Simulation summary

transition-state theory on HSE06-D3(BJ)//r²SCAN+rVV10 predicts that (1-ethyl-1,4-cyclohexadiene)(ethylbenzene)ruthenium adsorbed on a-SiO₂ with a Si-CH₃ coverage of 4.1 nm⁻² (1.45 nm² cell, gas at 10 Pa) (remark: not checked against measurements; one patch of a glass that a learned potential made; the slab may have a lower form) has a log10(θ) at adsorption-desorption equilibrium for the intact molecule, 250 °C, reactions ignored of -7.1.